DFT results

Compound	Symmetry	Case	Theory	Result	lab value
Rb2AgInCl6 double perovskite	-	keeping the Cs2AgInCl6 lattice	PBEsol	theoretical band gap 0.8 eV	-
rhombohedral ZnGaPS	R3m	-1% biaxial strain parallel to (0001)	HSE06@PBE	theoretical band gap 2.6 eV	-
tetragonal Mg3ScAg4 intermetallic	P4/mmm	ordering with P4/mmm symmetry, 33% of pairs unlike	PBE	density 5.993 g/cm³; mean distance to the nearest neighbour 2.903 Å	-
ZrRu2N3	I4/mmm	on the lattice of ZrNb2N3	PBE	density of states within about 0.2 eV of the Fermi level 0.593 states/eV per atom; spin polarisation near the Fermi level -27.82 %; largest spin moment on one atom 0.461 μB	-
monoclinic In2GaSe2S	Cm	+2.4% biaxial strain parallel to (100)	PBE+D3(BJ)	volume 28 Å³ per atom	-
orthorhombic nickel copper antimonide (Ni3Cu3Sb2)	Pmm2	-	PET-OMat-S (machine-learned potential)	volume 14 Å³ per atom	-
trigonal ordered InAs0.5Sb0.5	P3m1	-	PBE	lattice constant a 4.510 Å; lattice constant c 7.424 Å; density 5.413 g/cm³; mean distance to the nearest neighbour 2.725 Å	-
HfTiS2Se2	-	ultrathin sheet	PBE	work function 5.5 eV	-
orthorhombic SbSBr	Pnma	(001) in-plane biaxial strain of +2.25%, no out-of-plane cell relaxation	PET-OMAD-S+D3(BJ) (machine-learned potential)	energy relative to the unstrained cell 5.470 meV/atom; mean in-plane stress, positive in tension 1.504 GPa	-
rhombohedral perovskite BiAlO3	-	+2.4% strain along the [0001] axis, no transverse cell relaxation	PBEsol	energy relative to the unstrained cell 4.098 meV/atom; uniaxial stress, positive in tension 5.232 GPa	-
BaZnF4	Cmc21	-0.5% uniaxial strain along [100]	PBEsol	lowest optical phonon at the zone centre (negative if imaginary) 49.31 cm⁻¹; mean electronic relative permittivity 2.565; long-wavelength refractive index (mean over directions) 1.602	unstrained BaZnF4 (Cmc21): refractive index = 1.5215 (single crystal, greatest principal value, along c axis (A21am setting))
ordered Hf0.5Ti0.5S2	-	ultrathin sheet, +2% in-plane biaxial strain	PBE	mean distance to the nearest neighbour 2.485 Å; height between the outermost atoms 2.841 Å; shortest distance from Hf to its first shell of neighbours 2.552 Å; longest distance from Hf to its first shell of neighbours 2.557 Å	-